formula & system & method & remark & initial-state zinc 1s core-electron binding energy minus its mean value in the film without defects [eV] & initial-state ΔBE(Zn 1s) vs. the same atom without the defect [eV] \\
\hline
amorphous InGaZnO4 of low density (5.24 g/cm³) & Zn atom (bonded to 5 O; to 4 O without the defect; 3.48 Å from the defect) at an O vacancy (charge +2; the missing O was bonded to 1 Ga and 2 Zn; nearest metals Zn at 2.1 Å, Zn at 3.1 Å, Zn at 3.3 Å, Zn at 3.4 Å and In at 3.4 Å) & r²SCAN & not checked against measurements; a learned potential made the glass; includes a lasting rearrangement of the glass; without the cell's charged background, about 0.2 eV higher per unit of positive charge; with the core hole its sign may differ & 0.26 & -0.26 \\
amorphous indium-zinc oxide (1:3 In:Zn) & Zn atom (bonded to 5 O; 3.12 Å from the defect) at an O vacancy holding two H (charge 0; as two H on metals; the missing O was bonded to 1 In and 3 Zn; nearest metals Zn at 1.9 Å, Zn at 2.1 Å, Zn at 2.2 Å, In at 2.3 Å and Zn at 3.0 Å) & r²SCAN & not checked against measurements; a learned potential made the glass; with the core hole its sign may differ & 0.26 & -0.01 \\
amorphous In-Ga-Zn oxide (In:Ga:Zn = 1:1:4) & Zn atom (bonded to 4 O; 2.27 Å from the defect) at an O vacancy (charge +2; the missing O was bonded to 1 In, 1 Ga and 1 Zn; nearest metals Ga at 1.9 Å, In at 2.1 Å, Zn at 2.3 Å, Zn at 3.2 Å and Zn at 3.3 Å) & r²SCAN & not checked against measurements; a learned potential made the glass; includes a lasting rearrangement of the glass; without the cell's charged background, about 0.2 eV higher per unit of positive charge; with the core hole its sign may differ & -0.03 & 0.20 \\
amorphous phase of In-Ga-Zn-O with 1:3:6 cation stoichiometry & Zn atom (bonded to 4 O; 3.68 Å from the defect) at an O vacancy holding one H (charge -1; as H on metal; the missing O was bonded to 1 Ga and 3 Zn; nearest metals Ga at 1.8 Å, Zn at 1.9 Å, Zn at 2.2 Å, Zn at 2.6 Å and Zn at 3.3 Å) & r²SCAN & not checked against measurements; a learned potential made the glass; metals trap two of the electrons, and in HSE06 such forms are almost never as stable as charge +1; without the cell's charged background, about 0.2 eV higher per unit of positive charge; with the core hole its sign may differ & -0.17 & 0.07 \\
amorphous gallium-zinc oxide (1:5 Ga:Zn) & Zn atom (bonded to 5 O; to 4 O without the defect; 3.83 Å from the defect) at an O vacancy holding one H (charge -1; as H on metal; the missing O was bonded to 4 Zn; nearest metals Zn at 1.8 Å, Zn at 1.8 Å, Zn at 2.2 Å, Zn at 2.7 Å and Zn at 3.3 Å) & r²SCAN & not checked against measurements; a learned potential made the glass; metals trap two of the electrons, and in HSE06 such forms are almost never as stable as charge +1; without the cell's charged background, about 0.2 eV higher per unit of positive charge; with the core hole its sign may differ & 0.10 & 0.04 \\
amorphous phase of In-Ga-Zn-O with 1:2:1 cation stoichiometry & Zn atom (bonded to 4 O; to 5 O without the defect; 3.63 Å from the defect) at an O vacancy holding two H (charge +2; as one H on metal and a hydroxyl; the missing O was bonded to 1 In, 2 Ga and 1 Zn; nearest metals Ga at 1.7 Å, Ga at 2.2 Å, In at 2.4 Å, Zn at 2.5 Å and Zn at 3.6 Å) & r²SCAN & not checked against measurements; a learned potential made the glass; without the cell's charged background, about 0.2 eV higher per unit of positive charge; with the core hole its sign may differ & 0.32 & 0.46 \\
amorphous In-Ga-Zn oxide (In:Ga:Zn = 5:1:3) & Zn atom (with a share of the trapped electrons; neighbours O at 1.98, 2.02 and 2.09 Å; nearest metal In at 2.64 Å; 2.36 Å from the defect) at interstitial H (charge -1; as a hydroxyl; nearest metals Zn at 2.4 Å, Zn at 2.5 Å, In at 2.5 Å, In at 2.9 Å and In at 3.3 Å) & r²SCAN & not checked against measurements; a learned potential made the glass; it may ionize in a larger cell; metals trap two of the electrons, and in HSE06 such forms are almost never as stable as charge +1; includes a lasting rearrangement of the glass; without the cell's charged background, about 0.2 eV higher per unit of positive charge; with the core hole its sign may differ & 0.75 & 1.06 \\
amorphous phase of In-Ga-Zn-O with 5:1:6 cation stoichiometry & Zn atom (bonded to 4 O; 3.77 Å from the defect) at an O vacancy (charge 0; the missing O was bonded to 2 In and 2 Zn; nearest metals Zn at 1.7 Å, In at 1.8 Å, In at 2.0 Å, Zn at 2.4 Å and Zn at 3.1 Å) & r²SCAN & not checked against measurements; a learned potential made the glass; with the core hole its sign may differ & -0.66 & 0.02 \\
amorphous phase of In-Ga-Zn-O with 1:3:2 cation stoichiometry & Zn atom (bonded to 4 O; 3.83 Å from the defect) at an O vacancy (charge 0; the missing O was bonded to 1 In, 1 Ga and 2 Zn; nearest metals Ga at 1.4 Å, Zn at 1.4 Å, In at 2.5 Å, Zn at 2.7 Å and Zn at 3.4 Å) & r²SCAN & not checked against measurements; a learned potential made the glass; with the core hole its sign may differ & -0.09 & 0.13 \\
amorphous indium-zinc oxide (1:2 In:Zn) & Zn atom (bonded to 4 O; 3.68 Å from the defect) at interstitial H (charge -1; as a hydroxyl; nearest metals Zn at 2.5 Å, Zn at 2.5 Å, In at 2.5 Å, Zn at 2.6 Å and Zn at 2.8 Å) & r²SCAN & not checked against measurements; a learned potential made the glass; metals trap two of the electrons, and in HSE06 such forms are almost never as stable as charge +1; without the cell's charged background, about 0.2 eV higher per unit of positive charge; with the core hole its sign may differ & 0.36 & 0.17 \\
amorphous phase of In-Ga-Zn-O with 2:3:1 cation stoichiometry & Zn atom (bonded to 6 O; 3.32 Å from the defect) at interstitial H (charge -1; as H on metal; nearest metals Zn at 1.6 Å, Ga at 2.6 Å, Ga at 2.7 Å, Ga at 3.1 Å and Ga at 3.1 Å) & r²SCAN & not checked against measurements; a learned potential made the glass; usually not the lowest form at this charge; without the cell's charged background, about 0.2 eV higher per unit of positive charge; with the core hole its sign may differ & -0.89 & -0.02 \\
amorphous phase of In-Ga-Zn-O with 4:2:3 cation stoichiometry & Zn atom (with a share of the trapped electrons; neighbours O at 1.96, 1.96 and 2.05 Å; nearest metal In at 2.74 Å; 2.91 Å from the defect) at interstitial H (charge -1; as a hydroxyl; nearest metals Zn at 2.3 Å, Ga at 2.5 Å, Zn at 2.6 Å, In at 2.8 Å and Zn at 2.9 Å) & r²SCAN & not checked against measurements; a learned potential made the glass; it may ionize in a larger cell; metals trap two of the electrons, and in HSE06 such forms are almost never as stable as charge +1; includes a lasting rearrangement of the glass; without the cell's charged background, about 0.2 eV higher per unit of positive charge; with the core hole its sign may differ & 0.43 & 0.62 \\
amorphous phase of In-Ga-Zn-O with 1:1:2 cation stoichiometry & Zn atom (neighbours O at 1.89, 1.90 and 2.06 Å; H at 1.71 Å; nearest metal Zn at 3.08 Å; 1.71 Å from the defect) at an O vacancy holding one H (charge +1; as H on metal; the missing O was bonded to 2 In and 2 Zn; nearest metals Zn at 1.8 Å, In at 2.1 Å, In at 2.3 Å, Zn at 2.5 Å and In at 3.1 Å) & r²SCAN & not checked against measurements; a learned potential made the glass; without the cell's charged background, about 0.2 eV higher per unit of positive charge; with the core hole its sign may differ & 0.66 & 0.84 \\
amorphous phase of In-Ga-Zn-O with 2:1:3 cation stoichiometry & Zn atom (bonded to 4 O; to 3 O without the defect; 2.22 Å from the defect) at an O vacancy (charge +2; the missing O was bonded to 1 In and 2 Zn; nearest metals Zn at 2.2 Å, Zn at 2.3 Å, In at 2.4 Å, Zn at 3.1 Å and In at 3.1 Å) & r²SCAN & not checked against measurements; a learned potential made the glass; without the cell's charged background, about 0.2 eV higher per unit of positive charge; with the core hole its sign may differ & 0.55 & -0.70 \\
amorphous phase of In-Ga-Zn-O with 2:1:1 cation stoichiometry & Zn atom (bonded to 4 O and 1 H; to 4 O without the defect; 1.85 Å from the defect) at an O vacancy holding two H (charge +2; as one H on metal and a hydroxyl; the missing O was bonded to 1 In, 1 Ga and 1 Zn; nearest metals Ga at 1.8 Å, Zn at 2.1 Å, In at 2.1 Å, Ga at 3.0 Å and Zn at 3.6 Å) & r²SCAN & not checked against measurements; a learned potential made the glass; includes a lasting rearrangement of the glass; without the cell's charged background, about 0.2 eV higher per unit of positive charge; with the core hole its sign may differ & 0.70 & 0.64 \\
amorphous In-Ga-Zn oxide (In:Ga:Zn = 3:1:2) & Zn atom (bonded to 4 O; 3.98 Å from the defect) at an O vacancy holding two H (charge +2; as one H on metal and a hydroxyl; the missing O was bonded to 4 In; nearest metals In at 2.0 Å, In at 2.2 Å, In at 2.3 Å, In at 2.5 Å and Ga at 3.5 Å) & r²SCAN & not checked against measurements; a learned potential made the glass; includes a lasting rearrangement of the glass; without the cell's charged background, about 0.2 eV higher per unit of positive charge; with the core hole its sign may differ & 0.30 & 0.03 \\